{"compound": "CoAg2Cu", "space_group": "P2/m", "system": "-1.6% biaxial strain in the (010) plane", "method": "optB88-vdW", "magnetic moment [μ_B/atom]": 0.34}
{"compound": "MnCoTe2S2", "space_group": "Pm", "system": "+3.6% isotropic strain within the (001) plane", "method": "DFT (PBEsol)", "remark": "doubtful", "magnetic moment [μ_B/atom]": 0.34}
{"compound": "nickel tantalate", "space_group": "P-1", "method": "DFT (PBE)", "magnetic moment [μ_B/atom]": 0.22}
{"compound": "CdMnTe2", "space_group": "P-3m1", "system": "uniaxially strained by -3% along [0001]", "method": "DFT-LDA", "magnetic moment [μ_B/atom]": 1.04}
{"compound": "Sr2ZrRuO6", "space_group": "I4/m", "system": "ε_biax = -4.5% in the (001) plane, all other strains zero", "method": "DFT (r2SCAN)", "magnetic moment [μ_B/atom]": 0.20}
{"compound": "TiVO4", "space_group": "Pc", "method": "DFT (r2SCAN)", "magnetic moment [μ_B/atom]": 0.17}
{"compound": "InScMn2O6", "space_group": "P-3m1", "system": "ε_biax = -3.6% in the (0001) plane, all other strains zero", "method": "DFT-LDA", "magnetic moment [μ_B/atom]": 0.72}
{"compound": "Ca3MnO4", "space_group": "C2/m", "method": "LDA+U", "magnetic moment [μ_B/atom]": 0.62}